Computed values

AgPt₆Zr (P4/mmm, No. 123) by DFT-HSE06 -> formation energy from the elements -0.65 eV atom⁻¹
FeGa₂Ru₃ (Amm2, No. 38) by DFT-HSE06 -> calculated band-gap energy 0.00 eV
Ti2Ir3Rh3 (P-6m2), neutral Ti vacancy (site 1 of 2), 24-atom cell by DFT-HSE06 -> electronic density of states near the Fermi level (within about 0.4 eV) 0.480 states/eV per atom
IrLiSbSc (F-43m, No. 216), (110) surface plane, thickness t = 9.0 Å by DFT-HSE06 (remark: doubtful: it includes the strain energy of another functional's geometry) -> specific surface energy 1.21 J/m2
LaO₄Sb (I4₁/a, No. 88) by SevenNet-0 (machine-learned potential) -> mean atomic volume 14.7 Å^3/atom
CNbTa₃ (C2/m, No. 12), (110) surface plane, thickness t = 6.3 Å by DFT-HSE06 -> calculated band-gap energy 0.00 eV
HfNiTiZr (I4/mmm, No. 139) by PET-OMat-S (machine-learned potential) -> G_VRH 38.69 GPa, Young's modulus E in the Hill approximation 104.4 GPa, highest zone-center phonon frequency of the computed cell 237.4 1/cm, Hf₂TiNi–Zr₂TiNi mixing energy (P4/mmm endmembers as reference) -0.580 meV/atom, polycrystalline Poisson's ratio ν (Hill average) 0.350, longitudinal wave speed cL in a polycrystal 4.388 km/s
ordered Ta₁.₇₅Nb₀.₂₅N (P3m1, No. 156), B substituting for N (B_N) (site 4 of 4), on 1 of 16 sublattice sites by DFT-r2SCAN -> electronic density of states near the Fermi level (within about 0.4 eV) 0.413 states/eV per atom
L12 Ir₃Nb, Co substituting for Ir (Co_Ir), 4.17% Co substitution by DFT-HSE06 -> electronic density of states near the Fermi level (within about 0.4 eV) 0.258 states/eV per atom
Co₂Fe₂Ni (R3m, No. 160) by MACE-MPA-0 (machine-learned potential) -> second-order elastic constant C44 38.50 GPa, polycrystalline Poisson's ratio ν (Hill average) 0.379, longitudinal wave speed cL in a polycrystal 4.990 km/s, S-wave velocity of the polycrystalline material 2.203 km/s, elastic Debye temperature θD 328.0 K
BiFeO₃ (R-3, No. 148), Sn substituting for Bi (Sn_Bi), on 1 of 8 sublattice sites by DFT-r2SCAN (remark: doubtful: it includes the strain energy of another functional's geometry) -> ΔE_sub 0.31 eV
Al₇Ca₃Mg₂ (C2/m, No. 12), Hg substituting for Al (Hg_Al) (6-fold site), on 1 of 21 sublattice sites by DFT-PBEsol -> a 9.834 Å, lattice constant b 5.677 Å, unit-cell edge length c 9.681 Å, mean dopant-site bond length (CN = 6) 2.796 Å, ΔV/V (per-atom volumes) 0.517 %